Bi interstitial in carbon-doped oxide (SiCOH) with CH3:Si = 2:3, q = +1, midgap Fermi level, mean over the most stable site in each supercell / r2SCAN+rVV10 on r2SCAN geometries (remark: not checked against measurements; the glass is a bond-switching model) / solution energy with bulk bismuth as the reference state 2.59 eV / solution energy relative to an isolated Bi atom 0.05 eV
amorphous indium gallium zinc oxide with an atomic ratio of In:Ga:Zn = 3:1:1, O atom (bonded to 2 In and 2 Zn; 2.54 Å from the defect) at an O vacancy (charge 0; the missing O was bonded to 2 In and 1 Zn; nearest metals In at 2.0 Å, Zn at 2.1 Å, In at 2.6 Å, In at 2.7 Å and Ga at 3.4 Å) / HSE06 on r2SCAN geometries (remark: such values missed their lab check; a learned potential made the glass; it may ionize in a larger cell) / ¹⁷O quadrupole coupling constant (C_Q) -1.51 MHz
amorphous Ta₂O₅ with 4.7 OH per 100 Å² of surface, butanethiol adsorbed, supercell area 1.27 nm², p_gas = 10 Pa / transition-state theory on rev-vdW-DF2//r2SCAN+rVV10 (remark: not checked against measurements; one patch of a glass that a learned potential made; the slab has a lower form) / log10(equilibrium coverage) of the molecularly adsorbed species at 250 °C, as a fraction of sites and with reactions neglected -4.0
diamond cubic silicon in Fd3̄m, Ga_{Si}–Cᵢ, charge 0, spin 1/2, about C2v symmetry, nucleus: Si with 4 Si at 2.36 to 2.37 Å, 4.95 Å from the atom with the most spin, mean of 4 alike / PBEsol on HSE06 geometries / Voronoi atomic spin population ρ 0.003 electrons
amorphous ternary oxide containing indium and gallium in a mole ratio of 1 to 1, O atom (bonded to 4 In at 2.15 to 2.24 Å), non-defective cell, melt-quench realization 4 / LAK on r2SCAN geometries (remark: such values missed their lab check; a learned potential made the glass) / ¹⁷O quadrupole coupling constant (C_Q) 2.56 MHz
ZrO₂, tetragonal, S.G. P42/nmc, N on 6.25% of anion sites, compensating O vacancies on 3.12% of O sites, supercell of Zr₃₂O₅₈N₄, σij = 0 for all components / DFT-PBEsol (remark: not checked against measurements) / smallest of the three pseudocubic lattice parameters 5.069 Å / second-longest pseudocubic lattice parameter 5.080 Å / maximum pseudocubic lattice parameter 5.140 Å
GaF3(01-12) with one added GaF3 unit, reaction Ga* + F* + Sn(acac)2(g) → Ga(acac)* + SnF(acac)(g) at the added Ga atom (originally bonded to 6 F), 2.01 nm² cell / ωB97M-V//r2SCAN+rVV10 (remark: not checked against measurements) / ΔE_rxn for the ligand-uptake step -1.13 eV
monoclinic (P21/c) Hf0.5Zr0.5O2 with Y on 6.25% of the cation sites and compensating vacancies on 1.56% of the O sites, clamped to the polar phase's (111) plane at +1% biaxial strain, in its own lowest orientation, one quasi-random Hf15Zr15Y2O63 cell / DFT-PBEsol (remark: not checked against measurements; the monoclinic phase is strongly distorted) / ΔE vs. polar Pca21 film 47.8 meV per formula unit
free-standing (100) slab of nonpolar orthorhombic (Pbcn) HfO₂ with 6 cation layers, indices based on a 4.9 × 5.7 × 5.2 Å unit cell, +1.5% in-plane biaxial strain, no adsorbates / HSE06 on r2SCAN+rVV10 geometries (remark: this method missed its lab check; the k-mesh can miss a band edge) / IE from the bulk valence band edge (two-face mean) 8.86 eV
Au_4 on the (101) surface of α-cristobalite SiO₂ bearing 4.9 F atoms per nm², no reaction with the surface / rev-vdW-DF2 (remark: the same calculation in r2SCAN+rVV10 missed its lab check; the flat form isn't level) / energy of the heaped or upright form less the flat-lying form -0.05 eV
gaseous RuF(CO)4⁻, singlet, anion of: tetracarbonylfluororuthenium / ωB97X-D3(BJ) / Ru–F interatomic distance 2.069 Å / shortest Ru–C bond length (central atom to ligand) 1.847 Å / longest centre–ligand distance r_max(Ru–C) 1.938 Å / narrowest C–Ru–C angle 92 deg / largest carbon–ruthenium–carbon bond angle 120 deg / smallest C–Ru–F bond angle 87 deg
gaseous Pd(allyl)F, name: (allyl)fluoropalladium / ωB97M-V without VV10//ωB97X-D3(BJ) / μ 5.99 D
the aqueous conversion of [Ru(C3H10N2)(H2O)4]³⁺ (octahedral, doublet, ligand bound by 2 amine N) to [Ru(C3H11N2)(OH)(H2O)4]³⁺ (octahedral, doublet, ligand bound by 1 amine N, protonated at amine N), balanced by liquid water; ligand, in any protonation state: 1,3-diaminopropane / r2SCAN-D4/SMD//B3LYP-D4 with no outer waters (remark: not checked against measurements) / standard free energy change ΔG° at 25 °C 24.1 kJ/mol
gas-phase bond fission of LaOF yielding LaF + O / PBE0-D3(BJ)//ωB97X-D3(BJ) (remark: not checked against measurements) / bond dissociation energy at 0 K 7.17 eV
TiSi2 in Fddd, free-standing 0.64 nm thick (001) film, with a the shortest axis and c the longest, 3 atomic layers, with 5.1 F atoms/nm² adsorbed in an ordered layer on the top face / RPBE on rescaled r2SCAN geometries (remark: functionals differ widely on its moments) / largest local magnetic moment on any atom 0.00 Bohr magnetons
amorphous InGaZnO4 of low density (4.75 g/cm³), O atom (neighbours Ga at 1.84 Å (which has 4 O), Zn at 1.94 Å (4 O), In at 2.12 Å (5 O)), defect-free, quenched sample 8 / HSE06 ΔSCF on r2SCAN geometries (remark: not checked against measurements; a learned potential made the glass) / ΔEB(O 1s) with respect to the pristine-film O average -0.21 eV
pristine W(110), methoxo(methyl)bis(methylcyclopentadienyl)hafnium adsorbed on a full inhibitor layer of (dimethylamino)trimethylsilane (bound by SiMe3(NMe2) → SiC5H14N* + ½ H2; 2.0 per nm²), A = 1.48 nm² per cell / optB88-vdW//r2SCAN+rVV10 (remark: not checked against measurements) / adsorption energy of the intact molecule, negative when bound -0.78 eV
adsorbed I2 on Ni/Si-terminated NiSi(111) / detailed balance with unit sticking on RPBE//rev-vdW-DF2 (remark: the same calculation in rev-vdW-DF2 missed its lab check on binding energies; some starts fell apart, so it may be short-lived) / desorption rate constant at 200 °C, log10(k/s⁻¹) 10.5 / desorption rate constant at 300 °C, log10(k/s⁻¹) 11.3 / desorption rate constant at 400 °C, log10(k/s⁻¹) 11.8
hydroxylated monoclinic ZrO₂(1̄11) facet bearing 4.5 bridging OH groups per square nanometer, reaction [C4H9O]* + Ru(tmm)(CO)3 → [C4H9O]Ru(tmm)(CO)2* + CO (Ru(tmm)(CO)3 = tricarbonyl(trimethylenemethane)ruthenium) at a full inhibitor layer of butanal (bound by butanal + H* → C4H9O*; 3.0 per nm²), less one molecule per cell,, supercell area 1.33 nm², p_gas = 10 Pa / transition-state theory on r2SCAN+rVV10 (remark: not checked against measurements; an unconfirmed saddle; the separated products may be too high; with estimated vibrations) / log10 of net reaction events per site per second at 150 °C, disregarding competing reactions -14.1 / log10 of net reaction events per site per second at 250 °C, disregarding competing reactions -11.7 / log10 of net reaction events per site per second at 350 °C, disregarding competing reactions -10.0
polar orthorhombic (Pca21) ZrO2 with Mg on 3.12% of the cation sites and compensating vacancies on 1.56% of the O sites, (001) film at 0% biaxial strain, one quasi-random Zr31MgO63 cell / r2SCAN+rVV10 / ECN(Mg) 5.5 / mean bond distance of Mg to its bonded neighbours 2.108 Å / ECN(Zr) 6.7 / mean bond distance of Zr to its bonded neighbours 2.143 Å / ECN(O) 3.4 / mean bond distance of O to its bonded neighbours 2.141 Å
single P-for-Mo substitution 3.1 Å under the terminating Si plane of tetragonal MoSi₂(112) / rev-vdW-DF2 (remark: this method missed its lab check on pure metals; metastable, as a structure with a displaced host atom lies lower) / substitution energy of P for Mo (P referenced to gas-phase PH₃ minus 3/2 H₂, Mo to solid Mo) 3.39 eV / energy change on moving the impurity to this site from an equivalent site 5.0 Å below the surface -0.71 eV
the reaction CH3CH(CH2)OH* → CH3C(CH2)OH* + H* on Rh(111) / harmonic transition-state theory on optB88-vdW//rev-vdW-DF2 (remark: the same calculation in rev-vdW-DF2 missed its lab check on barriers) / log10 k_fwd (s⁻¹) at 200 °C 7.7 / log10 k_fwd (s⁻¹) at 300 °C 8.7 / log10 k_fwd (s⁻¹) at 400 °C 9.4 / base-10 logarithm of the per-site reverse rate constant in s⁻¹ at 300 °C and unit coverages 5.6
an O vacancy holding one H in amorphous In-Zn oxide (In:Zn = 1:1), mean over sites, Fermi level at the conduction band minimum, against ½O2 and ½H2 / DFT-HSE06 (remark: a learned potential made the glass; not checked against measurements) / E_form, charge state +1 2.56 eV
amorphous indium gallium zinc oxide with an atomic ratio of In:Ga:Zn = 1:3:2, O atom (bonded to 2 In and 1 Ga; 2.90 Å from the defect) at interstitial H (charge -1; as a hydroxyl; nearest metals Ga at 2.4 Å, In at 2.7 Å, In at 2.8 Å, Ga at 3.1 Å and Zn at 3.4 Å) / LAK on r2SCAN geometries (remark: such values missed their lab check; a learned potential made the glass; metals trap two of the electrons, and in HSE06 such forms are almost never as stable as charge +1) / ¹⁷O quadrupole coupling constant (C_Q) 5.01 MHz